DFT results

When gaseous Ti(SiH3)(OMe)3 (name: trimethoxo(silyl)titanium) is calculated with PBE0-D3(BJ)//ωB97X-D3(BJ) (remark: not checked against measurements), the IP_vert is 8.33 eV, the ionization energy (adiabatic, cation rearranged) is 6.36 eV, the adiabatic EA is 0.87 eV and the vertical electron detachment energy of the anion is 1.65 eV.

When gaseous SbH2(NMe2) (name: (dimethylamido)dihydridoantimony) is calculated with ωB97M-V//ωB97X-D3(BJ) (remark: not checked against measurements), the IP_vert is 8.29 eV and the adiabatic ionisation potential (AIP) is 7.59 eV.

We ran ωB97M-V//ωB97X-D3(BJ) on gaseous Ge(NMe2)2 (name: bis(dimethylamido)germanium) (remark: not checked against measurements) and found that its IP_vert is 7.71 eV, its adiabatic ionisation potential (AIP) is 7.35 eV, its adiabatic EA is 0.03 eV and its vertical electron detachment energy of the anion is 0.42 eV.

We ran r²SCAN-D4//ωB97X-D3(BJ) on gaseous YOCl (name: chlorooxoyttrium) (remark: not checked against measurements) and found that its IP_vert is 9.07 eV, its adiabatic ionisation potential (AIP) is 8.75 eV, its vertical electron affinity is 1.27 eV, its adiabatic EA is 1.37 eV and its vertical electron detachment energy of the anion is 1.41 eV.